According to GGA-PBEsol, oxygen-deficient tetragonal Hf0.5Zr0.5O2 (P42/nmc), 3.12% of O sites vacant with no charge compensation (clamped to the polar phase's (111) plane at -2% biaxial strain, in its own lowest orientation, one quasi-random Hf16Zr16O62 cell) (remark: not checked against measurements; the tetragonal cell is distorted, and is tetragonal only on average; the atoms moved further after the cell was relaxed, which leaves some stress) has a ⟨ε_∞⟩ of 5.85.
According to r²SCAN+rVV10, La-doped tetragonal (P42/nmc) ZrO2 with La on 6.25% of cation sites and compensating vacancies on 1.56% of O sites (clamped to the polar phase's (111) plane at -1% biaxial strain, in its own lowest orientation, one quasi-random Zr30La2O63 cell) (remark: not checked against measurements) has a ⟨ε_∞⟩ of 5.04.
According to r2SCAN meta-GGA, Y/Nb co-substituted Pca2₁ ZrO2 (Y on 3.12% of cation sites, Nb on 3.12% of cation sites) (stress-free, one quasi-random Zr30YNbO64 cell) (remark: not checked against measurements) has a ⟨ε_∞⟩ of 5.05.
According to DFT-LDA, Fe-doped tetragonal (P42/nmc) HfO2 with Fe on 6.25% of cation sites and compensating vacancies on 1.56% of O sites (stress-free, one quasi-random Hf30Fe2O63 cell) (remark: not checked against measurements; the tetragonal cell is distorted, and is tetragonal only on average) has a ⟨ε_∞⟩ of 5.31.
At the GGA-PBEsol level, HfO2 in the monoclinic P21/c phase, Nb substituting on 12.5% of cation sites and N on 6.25% of anion sites (stress-free, one quasi-random Hf28Nb4O60N4 cell) (remark: not checked against measurements) shows a ⟨ε_∞⟩ of 5.47.
According to r2SCAN meta-GGA, tetragonal P42/nmc Hf0.5Zr0.5O2 with Ce substituting 6.25% of the cations (clamped to the polar phase's (111) plane at +2% biaxial strain, in its own lowest orientation, one quasi-random Hf15Zr15Ce2O64 cell) (remark: not checked against measurements; the tetragonal cell is distorted, and is tetragonal only on average) has a ⟨ε_∞⟩ of 4.99.
At the GGA-PBEsol level, the P21/c monoclinic phase of ZrO2 with Sc dopants on 12.5% of cation sites and Ta co-dopants on 12.5% (stress-free, one quasi-random Zr24Sc4Ta4O64 cell) (remark: not checked against measurements) shows a ⟨ε_∞⟩ of 5.37.
At the HSE06 hybrid DFT level, monoclinic (P21/c) ZrO2 with K on 6.25% of the cation sites and compensating vacancies on 4.69% of the O sites (stress-free, one quasi-random Zr30K2O61 cell) (remark: not checked against measurements) shows a ⟨ε_∞⟩ of 4.36.
At the DFT-LDA level, polar orthorhombic (Pca21) Hf0.5Zr0.5O2 with Ce on 18.8% of the cation sites (stress-free, one quasi-random Hf13Zr13Ce6O64 cell) (remark: not checked against measurements) shows a ⟨ε_∞⟩ of 5.82.
At the r2SCAN meta-GGA level, P21/c HfO2 with 6.25% of the cations replaced by Sn (stress-free, one quasi-random Hf30Sn2O64 cell) (remark: not checked against measurements) shows a ⟨ε_∞⟩ of 4.54.
According to DFT-LDA, polar orthorhombic (Pca21) HfO2 with Ti on 6.25% of the cation sites (stress-free, one quasi-random Hf30Ti2O64 cell) (remark: not checked against measurements) has a ⟨ε_∞⟩ of 5.32.
According to GGA-PBEsol, Pca21-phase Hf0.5Zr0.5O2 doped with 12.5% Y and 6.25% Ge (cation-site basis) and containing 3.12% compensating O vacancies (O-site basis) (stress-free, one quasi-random Hf13Zr13Y4Ge2O62 cell) (remark: not checked against measurements) has a ⟨ε_∞⟩ of 5.09.
According to GGA-PBEsol, Al-doped tetragonal (P42/nmc) HfO2 with Al on 12.5% of cation sites and compensating vacancies on 3.12% of O sites (clamped to the polar phase's (111) plane at -2% biaxial strain, in its own lowest orientation, one quasi-random Hf28Al4O62 cell) (remark: not checked against measurements; the tetragonal cell is distorted, and is tetragonal only on average) has a ⟨ε_∞⟩ of 4.86.
According to GGA-PBEsol, tetragonal (P42/nmc) Hf0.5Zr0.5O2 with Al on 6.25% of the cation sites and Ta on 6.25% of the cation sites (clamped to the polar phase's (001) plane at -2% biaxial strain, in its own lowest orientation, one quasi-random Hf14Zr14Al2Ta2O64 cell) (remark: not checked against measurements; the tetragonal cell is distorted, and is tetragonal only on average) has a ⟨ε_∞⟩ of 5.22.
According to DFT-LDA, Sb-doped tetragonal (P42/nmc) ZrO2 with Sb on 12.5% of cation sites and compensating vacancies on 3.12% of O sites (stress-free, one quasi-random Zr28Sb4O62 cell) (remark: not checked against measurements; the tetragonal cell is distorted, and is tetragonal only on average) has a ⟨ε_∞⟩ of 5.80.
According to GGA-PBEsol, tetragonal P42/nmc ZrO2 with Ge substituting 12.5% of the cations (stress-free, one quasi-random Zr28Ge4O64 cell) (remark: not checked against measurements; the tetragonal cell is distorted, and is tetragonal only on average) has a ⟨ε_∞⟩ of 5.43.